Simulation summary

Q: What does r²SCAN give for the Co-Ni compound Co3Ni [Pmm2, #25]?
A: The C11 is 368 GPa, the C12 is 128 GPa, the C13 is 206 GPa, the C22 is 426 GPa, the C23 is 113 GPa and the C33 is 353 GPa.

Q: What does r2SCAN+rVV10 give for Ba6Sb2PS [P2_1/c, #14]?
A: The cell volume per atom is 41 Å^3/atom.

Q: What does r²SCAN give for the Zr-Pd-Pt compound Zr2PdPt5 [Pbam, #55]?
A: The E_form is -1.1 eV/atom.

Task: estimate the r²SCAN result for Pt2ZrIn [Fm-3m].
Answer: minimum platinum–indium bond distance d_min 2.86 Å and minimum platinum–zirconium bond distance d_min 2.86 Å

Q: What does r²SCAN give for BaPdZnGe2 (barium palladium zinc germanide) [I-4m2, #119]?
A: The unscreened Drude plasma energy is 4.79 eV, the smallest principal Drude plasma energy ħω_p is 4.60 eV, the ħω of the lowest plasmon is 10.92 eV, the absorptance averaged over the solar spectrum in the opaque limit is 47 %, the luminous transmittance of a 10 nm thick film is 27 % and the hyperbolic bandwidth is 0.00 eV.

Task: estimate the r²SCAN result for Ba2ZnSi (barium zinc silicide) [Amm2, #38].
Answer: CIE L* 70, a* coordinate in CIELAB color space 0.00, b* -2 and C* 2

Task: estimate the r²SCAN result for the Zr-Ta-Mo compound ZrTaMo [Imma, #74].
Answer: ε2 at 3 eV excluding the intraband (Drude) term 19 and ε2 at 5 eV excluding the intraband (Drude) term 11

Task: estimate the r2SCAN+rVV10 result for Ba2InAsTe5 [Cmc21].
Answer: formation energy relative to the convex hull 26 meV per atom, cohesive energy Ec 3.58 eV/atom, mass per unit volume 5.78 g cm⁻³ and formation energy E_f calculated with spin–orbit coupling (SOC) -1.059 eV/atom

Task: estimate the r²SCAN result for LiTl3Mo2O8 (lithium thallium molybdenum oxide) [P6_3mc, #186].
Answer: energy separation between the two highest valence bands 0.00 eV

Q: What does r2SCAN+U shifted to the HSE06 gap give for Zn3V2Si4O14 [C2/c, #15]?
A: The refractive index at 589 nm nearly normal to the bc plane is 1.79, the refractive index at 589 nm for light polarized along b is 1.83 and the 589 nm refractive index for polarization 3° off the c-axis is 1.92.

Task: estimate the r²SCAN result for La3Ag4Sn2Ge2 (lanthanum silver tin germanide) [Immm, #71].
Answer: density of states at the Fermi level with spin-orbit coupling 0.25 per eV per atom

Task: estimate the r²SCAN result for the Ta-W-Ru compound Ta4WRu3 [I4/mmm, #139].
Answer: CIE L* 80, a* coordinate in CIELAB color space -2, b* -3 and C* 4

Q: What does r2SCAN+U give for MgCo2F6 (magnesium cobalt fluoride) [R3, #146]?
A: The minimum magnesium–fluorine bond distance d_min is 1.96 Å and the minimum cobalt–fluorine bond distance d_min is 2.01 Å.

Q: What does r2SCAN+U give for Bi2CoTiO6 (bismuth cobalt titanium oxide) [Pm, #6]?
A: The Ti quadrupolar coupling constant CQ (absolute value) is 6.66 MHz and the highest NQR transition frequency for Ti is 1.28 MHz.

Task: estimate the r2SCAN + spin-orbit coupling result for RbAsIF3 [P-1, #2].
Answer: valence-band spin splitting 0.00 meV, linear-in-k valence-band spin-splitting parameter 0.00 eV Å, spin splitting ΔCB 0.00 meV and spin-splitting parameter α of the conduction band 0.00 eV Å

Q: What does r²SCAN give for Chevrel phase CdMo6Se8?
A: The minimum molybdenum–selenium bond distance d_min is 2.53 Å and the minimum cadmium–selenium bond distance d_min is 2.58 Å.

Task: estimate the HSE result for RbTl2NpCl8 (rubidium thallium neptunium chloride) [P2/m, #10].
Answer: theoretical smallest direct band-gap energy Eg,dir 0.40 eV

Q: What does r2SCAN+U give for ZnV3O(PO4)3 [P21]?
A: The saturation magnetic polarisation Js is 0.29 T.

Task: estimate the r²SCAN result for Pd5Au [C2/m].
Answer: modulus of rigidity (G) 48.6 GPa, modulus of elasticity in tension 134 GPa, ν 0.37, mass per unit volume 13.1 g cm⁻³, bulk modulus 178 GPa and universal anisotropy factor AU 1.0

Q: What does r2SCAN+rVV10 give for Cs3Mg2GeBr9 [P-3m1, #164]?
A: The DOS effective mass md* of the conduction band is 0.35 m0, the effective density of states in the conduction band at 300 K is 5.3e+18 per cm³, the energy distance from the lowest conduction band to the next is 0.90 eV, the valence-band hole effective mass is 1.8 m0, the hole density-of-states effective mass is 4.3 m0 and the hole effective density of states (Nv) at 300 K is 2.2e+20 per cm³.

Q: What does r²SCAN give for Ni5AlP2 (nickel aluminum phosphide) [Immm, #71]?
A: The DOS at EF is 0.57 per eV per atom.

Q: What does r²SCAN give for CePuO4 (cerium plutonium oxide) [R-3m, #166]?
A: The electron band mass is 4.80 m0.

Task: estimate the r²SCAN result for the Y-Nb-Co compound YNb2Co9 [R-3m, #166].
Answer: mean Bader effective charge QB of Y 1.64 e, mean Bader effective charge QB of Nb 0.93 e and mean Bader effective charge QB of Co -0.39 e

Task: estimate the r2SCAN shifted to the HSE06 gap result for K2Sn(SO4)2 [R-3m].
Answer: lowest photon energy with direct absorption coefficient α_dir ≥ 1 μm⁻¹ 5.44 eV, theoretical absorption threshold measured from the band-gap energy 0.20 eV, lowest photon energy with direct absorption coefficient α_dir ≥ 10 μm⁻¹ 5.46 eV, linear absorption coefficient (direct transitions, 589 nm) 0.00 per μm and ideal solar cell efficiency η (thickness L = 0.5 μm, direct absorption) 0.0 %